| compound | case | functional | remark | result |
|---|---|---|---|---|
| a-InGaO (In:Ga = 1:5) | Ga atom (bonded to 5 O; to 6 O without the defect; 1.96 Å from the defect) at an O vacancy (charge 0; the missing O was bonded to 3 Ga; nearest metals Ga at 1.5 Å, Ga at 2.0 Å, Ga at 2.1 Å, In at 3.5 Å and Ga at 3.7 Å) | LAK on r2SCAN geometries | such values missed their lab check; a learned potential made the glass | quadrupole coupling C_Q of ⁷¹Ga 11.4 MHz |
| a-InGaO (In:Ga = 1:2) | Ga atom (bonded to 5 O; 3.65 Å from the defect) at interstitial H (charge +1; as a hydroxyl; nearest metals Ga at 2.4 Å, In at 2.8 Å, Ga at 2.8 Å, In at 3.0 Å and Ga at 3.1 Å) | LAK on r2SCAN geometries | such values missed their lab check; a learned potential made the glass | quadrupole coupling C_Q of ⁷¹Ga 18.4 MHz |
| a-GaZnO (Ga:Zn = 5:1) | Ga atom (bonded to 4 O; 2.39 Å from the defect) at interstitial H (charge -1; as H on metal; nearest metals Ga at 1.5 Å, Ga at 2.4 Å, Ga at 2.6 Å, Ga at 3.0 Å and Ga at 3.1 Å) | HSE06 on r2SCAN geometries | such values missed their lab check; a learned potential made the glass; usually not the lowest form at this charge | quadrupole coupling C_Q of ⁷¹Ga -10.2 MHz |
| a-GaZnO (Ga:Zn = 2:1) | Ga atom (bonded to 4 O; 2.37 Å from the defect) at an O vacancy holding two H (charge +2; as one H on metal and a hydroxyl; the missing O was bonded to 2 Ga and 2 Zn; nearest metals Ga at 1.9 Å, Zn at 1.9 Å, Ga at 2.4 Å, Zn at 2.5 Å and Zn at 3.3 Å) | DFT-r2SCAN | such values missed their lab check; a learned potential made the glass | quadrupole coupling C_Q of ⁷¹Ga 19.0 MHz; field-gradient asymmetry η 0.32 |